Simulation summary

NiCr4V5 [P4/mmm, tetragonal]; PET-OMat-S (machine-learned potential) (remark: without LO-TO splitting); highest Γ-point phonon frequency 318 cm^-1
IrSc6Sb2 [P-62m, hexagonal]; DFT-PBEsol (remark: without LO-TO splitting); highest Γ-point phonon frequency 276 cm^-1
ZnYAsO [R-3m, rhombohedral]; DFT-PBEsol (remark: without LO-TO splitting); highest Γ-point phonon frequency 454 cm^-1
Zr4TiZn5 [P4/mmm]; DFT-PBEsol (remark: without LO-TO splitting); highest Γ-point phonon frequency 233 cm^-1
PtSnTiS6 [R3, rhombohedral]; rVV10 (remark: without LO-TO splitting); highest Γ-point phonon frequency 318 cm^-1
CoRu3Sc4 [I4/mmm, tetragonal]; DFT-PBEsol (remark: without LO-TO splitting); highest Γ-point phonon frequency 307 cm^-1
Fe2Co3Pt5 [P4/mmm]; EAM (force field) (remark: without LO-TO splitting); highest Γ-point phonon frequency 242 cm^-1
Bi2Zn2Ca [P-3m1, trigonal]; DFT-PBEsol (remark: without LO-TO splitting); highest Γ-point phonon frequency 170 cm^-1
Ag3Br2Cl2 [P-1]; MACE-MPA-0 (machine-learned potential) (remark: without LO-TO splitting); highest Γ-point phonon frequency 218 cm^-1
Pd4Si [P4/nbm]; PET-OMAD-S (machine-learned potential) (remark: without LO-TO splitting); highest Γ-point phonon frequency 383 cm^-1
TiMnGaC [P63mc]; DFT-r2SCAN (remark: doubtful; without LO-TO splitting); highest Γ-point phonon frequency 637 cm^-1
NbTiSb [P4/nmm, tetragonal]; DFT-PBEsol (remark: without LO-TO splitting); highest Γ-point phonon frequency 274 cm^-1
CuCoSr2P2 [P-6m2, hexagonal]; MACE-MPA-0 (machine-learned potential) (remark: without LO-TO splitting); highest Γ-point phonon frequency 266 cm^-1
Mo5Ti3 [C2/m, monoclinic]; SevenNet-l3i5 (machine-learned potential) (remark: without LO-TO splitting); highest Γ-point phonon frequency 230 cm^-1
BiCaS2Br [C2/m, monoclinic]; DFT-PBEsol (remark: without LO-TO splitting); highest Γ-point phonon frequency 293 cm^-1
InPt2Hf2Sb [I-42d, tetragonal]; DFT-PBEsol (remark: without LO-TO splitting); highest Γ-point phonon frequency 191 cm^-1
Rh2Ni3 [R-3m]; DFT-r2SCAN (remark: doubtful; without LO-TO splitting); highest Γ-point phonon frequency 274 cm^-1
Mg2CaBa3 [P4/mmm, tetragonal]; DFT-PBEsol (remark: without LO-TO splitting); highest Γ-point phonon frequency 158 cm^-1
Al6Cu7 [R-3m, rhombohedral]; EAM (force field) (remark: without LO-TO splitting); highest Γ-point phonon frequency 314 cm^-1
CsICl6 [R-3m, rhombohedral]; DFT (LDA) (remark: without LO-TO splitting); highest Γ-point phonon frequency 271 cm^-1
NiPt2Fe3 [P4/mmm, tetragonal]; EAM (force field) (remark: without LO-TO splitting); highest Γ-point phonon frequency 291 cm^-1
Co5NbTi4 [P4/mmm, tetragonal]; PET-OMat-S (machine-learned potential) (remark: without LO-TO splitting); highest Γ-point phonon frequency 303 cm^-1
Ag3Mg4 [I4/mmm, tetragonal]; DFT-PBEsol (remark: without LO-TO splitting); highest Γ-point phonon frequency 260 cm^-1
Sc6SiSe5 [C2/m, monoclinic]; DFT-PBEsol (remark: without LO-TO splitting); highest Γ-point phonon frequency 376 cm^-1
W3Ta4 [Cm, monoclinic]; DFT-PBEsol (remark: without LO-TO splitting); highest Γ-point phonon frequency 196 cm^-1
AlGaPt2Sr2 [Ibam, orthorhombic]; DFT-PBEsol (remark: without LO-TO splitting); highest Γ-point phonon frequency 305 cm^-1
AgCuIn2Se4 [I-42m]; DFT-PBEsol (remark: without LO-TO splitting); highest Γ-point phonon frequency 209 cm^-1
Cu2AgPt [R-3m, rhombohedral]; DFT-PBEsol (remark: without LO-TO splitting); highest Γ-point phonon frequency 242 cm^-1
OsCs2Cl6 [Fm-3m, cubic]; DFT-PBEsol (remark: without LO-TO splitting); highest Γ-point phonon frequency 347 cm^-1
ZnCuPtTa [F-43m, cubic]; DFT-PBEsol (remark: without LO-TO splitting); highest Γ-point phonon frequency 175 cm^-1
Sn2AuNi2 [P3m1, trigonal]; DFT-PBEsol (remark: without LO-TO splitting); highest Γ-point phonon frequency 241 cm^-1
SnGe3Se3Te [R3m]; SevenNet-l3i5 (machine-learned potential) (remark: without LO-TO splitting); highest Γ-point phonon frequency 194 cm^-1